amorphous InGaZnO4 (cooled at 270 K/ps), O atom (of a hydroxyl; neighbours Ga at 1.85 Å (which has 4 O), In at 2.21 Å (5 O); H at 0.967 Å; 0.97 Å from the defect) at interstitial H (charge +1; as a hydroxyl; nearest metals Ga at 2.5 Å, In at 2.7 Å, Zn at 3.0 Å, In at 3.2 Å and Ga at 3.6 Å), 1 eV broadening, energy scale calibrated to ZnO's measured peak
functional: r²SCAN with a full core hole
remark: such values missed their lab check; a learned potential made the glass
O K-edge absorption onset at a cross section of 0.25 Mb: 533.78 eV
spectral centroid E_c of the oxygen K-edge absorption in the range 528 to 548 eV: 539.34 eV
O K-edge NEXAFS peak position (1st of 2): 536.4 eV
energy of the 2nd of 2 peaks in the O K-edge XANES: 538.2 eV